Compound, System, Theory, Remark, VBM depth below vacuum [eV]
WMoS2Se2, "sheet, +2.25% biaxial strain in its plane", DFT (LDA), -, 5.6
MnBi2S4, "freestanding sheet, -0.5% in-plane biaxial strain", DFT (PBEsol), -, 5.5
Y2Se2Te, freestanding sheet, DFT (LDA), -, 5.9
ZrS2, "freestanding sheet, εxx = +4%, other strain components zero, x ∥ shortest lattice vector", hybrid DFT (HSE06), -, 7.1
Cr2F3Cl3, "freestanding sheet, +2.4% in-plane uniaxial strain perpendicular to the shortest lattice vector, other dimensions fixed", DFT (PBEsol), doubtful, 6.2
PbPSe3, freestanding sheet, DFT (PBEsol), -, 5.6
SnO, "freestanding sheet, uniaxially strained by +1.5% along a shortest lattice vector", MS2, -, 5.7
ordered In0.5Ga0.5S, freestanding sheet, DFT (PBEsol), doubtful, 6.2
WMoSe2Te2, freestanding sheet, HSEsol, -, 5.3
HfS2, sheet, DFT (PBE), -, 6.5
MoTe2, "freestanding sheet, +1% in-plane biaxial strain", DFT (LDA), -, 5.2
Si2AsP, "sheet, +1% biaxial strain in its plane", DFT (PBE), doubtful, 5.6
AsSbSe3, freestanding sheet, DFT (PBEsol), doubtful, 5.3
ordered W0.5Mo0.5Se2, "freestanding sheet, +1% in-plane biaxial strain", WC, -, 5.3
GeBi2SeTe3, sheet, SCAN, doubtful, 6.1
Al2SeS, sheet, WC, -, 6.1
WSe2, freestanding sheet, hybrid DFT (HSE06), -, 5.5
SnGeSb4Se4Te4, sheet, HSE06@PBE, "doubtful: the step to a band edge, which was taken from another method's bands, may not hold here", 4.8
SnS2, "freestanding sheet, +3% in-plane biaxial strain", rSCAN, -, 7.4
GeSe, "sheet, +2% biaxial strain in its plane", DFT (PBEsol), -, 4.6
PbSnO2, "freestanding sheet, +1% in-plane biaxial strain", PBE0@PBE, doubtful, 6.6
AlSe, freestanding sheet, DFT (r2SCAN), -, 5.3
ordered GeS1.5Se0.5, freestanding sheet, MS2, doubtful, 5.9
SiPH6F, freestanding sheet, PW91, doubtful, 6.6